Calculated properties

Compound  Symmetry  Method  Result
LiCe5S8  I-4  DFT (r2SCAN)  VBM offset between the two spin channels 1.44 eV; opposite-spin conduction band edge above the CBM 0.17 eV
In4Mg4Ba5  I4/m  DFT (r2SCAN)  Ba 5p electron count per atom (filled states) 6.0; EF-referenced center of mass of the occupied Ba 5p partial DOS -14.18 eV; In 5s electron count per atom (filled states) 1.7; EF-referenced center of mass of the occupied In 5s partial DOS -5.16 eV; In 5p electron count per atom (filled states) 3.5; EF-referenced center of mass of the occupied In 5p partial DOS -1.15 eV
Ca3P  P21/m  r2SCAN+rVV10  bulk modulus K 27 GPa
Ru4CrHf5  Pmma  DFT (r2SCAN)  ΔHf -0.66 eV atom⁻¹
RhFe3As8  P2/m  DFT (r2SCAN)  Fe 3d partial density of states at the Fermi level per eV per Fe atom 0.31; Rh 4d partial density of states at the Fermi level per eV per Rh atom 0.50; As 4s partial density of states at the Fermi level per eV per As atom 0.013; As 4p partial density of states at the Fermi level per eV per As atom 0.12
ordered YSe1.75S0.25  P1  DFT (r2SCAN)  shear modulus 42.2 GPa; Young's modulus E 107 GPa; Poisson's ratio (μ) 0.26; mass per unit volume 5.69 g/cm3; bulk modulus (K) 74.9 GPa; universal anisotropy index A^U 0.47
Y4Ir3Ag  R-3m  DFT (r2SCAN)  imaginary dielectric function ε2 (interband only) at 0.5 eV 43; imaginary dielectric function ε2 (interband only) at 0.75 eV 62; imaginary dielectric function ε2 (interband only) at 1 eV 47; imaginary dielectric function ε2 (interband only) at 1.25 eV 31; imaginary dielectric function ε2 (interband only) at 1.5 eV 18; imaginary dielectric function ε2 (interband only) at 2 eV 12
Pd5In6  Immm  DFT (r2SCAN)  ⟨V_Bader⟩(Pd) 19.0 Å3; ⟨V_Bader⟩(In) 18.2 Å3
Zn8Rh4Ca  I4/mmm  DFT (r2SCAN)  closest Rh–Zn contact distance 2.54 Å; closest Ca–Zn contact distance 2.81 Å
Li2CdO2  P-3m1  r2SCAN with spin–orbit coupling  spin-splitting energy ΔE (VB) 0.00 meV; valence-band spin-splitting coefficient α 0.00 eV Å; energy separation of the spin-split conduction bands 0.00 meV; SOC-induced spin-splitting parameter α (conduction band) 0.00 eV Å
PtEu2N2  I4/mmm  DFT (r2SCAN)  cell volume per atom 16.4 Å^3/atom
BiTl2RbBr6  R3  r2SCAN+rVV10  Rb 4p electron count per atom (filled states) 6.0; barycentre of the filled part of the Rb 4p band referenced to the valence band edge Ev -9.43 eV; Tl 6s electron count per atom (filled states) 2.0; barycentre of the filled part of the Tl 6s band referenced to the valence band edge Ev -3.26 eV; Tl 6p electron count per atom (filled states) 0.8; Bi 6s electron count per atom (filled states) 2.0
IrCdLi2F8  Cmmm  r2SCAN shifted to the HSE06 gap  n(0) 1.59; ε∞ 2.53; refractive index n (λ = 589 nm) 1.61; birefringence in the long-wavelength limit 0.087; optical birefringence at 589 nm 0.099; photon energy hν at the 1 per micron onset of direct absorption 4.64 eV
CoCr(BO3)2  R-3  r2SCAN+U shifted to the HSE06 gap  ordinary index no at 589 nm (E ⊥ c) 2.20; index of refraction for c-polarized light (589 nm) 2.10
AlMg3Ba2Ge4  P-4m2  DFT (r2SCAN)  ΔHf -0.49 eV atom⁻¹
ordered Ba2CrW0.5Mo0.5O6  R-3m  r2SCAN+U  net spin moment 0.00 μ_B/atom